Computed values

formula; space group; theory; result
Hf3Ru2Pt; P4/mmm; DFT-r2SCAN; "elastic constant (C11) 319 GPa; elastic constant (C12) 120 GPa; elastic constant (C13) 171 GPa; elastic constant (C33) 251 GPa; elastic constant (C44) 70.1 GPa; elastic constant (C66) 67.3 GPa"
C12H12Eu2O16; P-1; r2SCAN+rVV10; "elastic constant (C45) 9.0 GPa; elastic constant (C46) 8.9 GPa; elastic constant (C56) 5.3 GPa"
Mg3IrIn intermetallic; P2_1/m, No. 11; DFT-r2SCAN; "elastic constant (C11) 84.1 GPa; elastic constant (C12) 64.9 GPa; elastic constant (C13) 57.8 GPa; elastic constant (C22) 154 GPa; elastic constant (C23) 53.1 GPa; elastic constant (C33) 111 GPa"
C12H12Na2O14Rb2; P-1, No. 2; r2SCAN+rVV10; "elastic constant (C45) 14.5 GPa; elastic constant (C46) 13.1 GPa; elastic constant (C56) 10.0 GPa"
strontium hafnium tin oxide (Sr2HfSnO6); P2_1/c, No. 14; DFT-r2SCAN; "elastic constant (C11) 281 GPa; elastic constant (C12) 114 GPa; elastic constant (C13) 111 GPa; elastic constant (C22) 282 GPa; elastic constant (C23) 95.3 GPa; elastic constant (C33) 294 GPa"
potassium gold tin sulfide (K2Au2SnS4); P-1, No. 2; r2SCAN+rVV10; "elastic constant (C11) 38.4 GPa; elastic constant (C12) 15.1 GPa; elastic constant (C13) 10.8 GPa; elastic constant (C22) 35.2 GPa; elastic constant (C23) 19.1 GPa; elastic constant (C33) 43.9 GPa"
cobalt aluminum germanide (Co5Al4Ge); P4/mmm, No. 123; DFT-r2SCAN; "elastic constant (C11) 281 GPa; elastic constant (C12) 139 GPa; elastic constant (C13) 116 GPa; elastic constant (C33) 344 GPa; elastic constant (C44) 122 GPa; elastic constant (C66) 141 GPa"
LaY2In2; P4/mbm; DFT-r2SCAN; "elastic constant (C11) 94.5 GPa; elastic constant (C12) 35.3 GPa; elastic constant (C13) 35.0 GPa; elastic constant (C33) 74.2 GPa; elastic constant (C44) 33.2 GPa; elastic constant (C66) 24.5 GPa"
lanthanum gold sulfide (LaAuS2); Pc, No. 7; r2SCAN+rVV10; "elastic constant (C44) 5.5 GPa; elastic constant (C55) 16.7 GPa; elastic constant (C66) 5.5 GPa; elastic constant (C15) -3.8 GPa; elastic constant (C25) -4.7 GPa; elastic constant (C35) -4.6 GPa"
FeVP2O8F2; P-1, No. 2; r2SCAN+U; "elastic constant (C24) 26.9 GPa; elastic constant (C25) 14.7 GPa; elastic constant (C26) 39.9 GPa; elastic constant (C34) 9.4 GPa; elastic constant (C35) -10.2 GPa; elastic constant (C36) 30.4 GPa"
cobalt niobium sulfide (CoNb2S4); Pnnm, No. 58; DFT-r2SCAN; "elastic constant (C11) 219 GPa; elastic constant (C12) 45.3 GPa; elastic constant (C13) 66.4 GPa; elastic constant (C22) 158 GPa; elastic constant (C23) 50.6 GPa; elastic constant (C33) 223 GPa"
Mg2Au2Ga intermetallic; P4/mbm, No. 127; DFT-r2SCAN; "elastic constant (C11) 115 GPa; elastic constant (C12) 73.6 GPa; elastic constant (C13) 73.6 GPa; elastic constant (C33) 81.7 GPa; elastic constant (C44) 43.9 GPa; elastic constant (C66) 30.2 GPa"
lanthanum platinum silicide (LaPtSi3); I4mm, No. 107; DFT-r2SCAN; "elastic constant (C11) 192 GPa; elastic constant (C12) 88.3 GPa; elastic constant (C13) 84.9 GPa; elastic constant (C33) 214 GPa; elastic constant (C44) 73.7 GPa; elastic constant (C66) 64.9 GPa"
Fe2GeO5; Cmcm; r2SCAN+U; "elastic constant (C44) 68.7 GPa; elastic constant (C55) 101 GPa; elastic constant (C66) 51.9 GPa"
platinum copper boride (Pt2CuB2); I4/mmm, No. 139; DFT-r2SCAN; "elastic constant (C11) 275 GPa; elastic constant (C12) 157 GPa; elastic constant (C13) 181 GPa; elastic constant (C33) 338 GPa; elastic constant (C44) 86.3 GPa; elastic constant (C66) 86.5 GPa"
Mg3Zn8Al intermetallic; R3m, No. 160; DFT-r2SCAN; "elastic constant (C11) 112 GPa; elastic constant (C12) 59.7 GPa; elastic constant (C13) 52.5 GPa; elastic constant (C33) 130 GPa; elastic constant (C44) 19.3 GPa; elastic constant (C14) -5.5 GPa"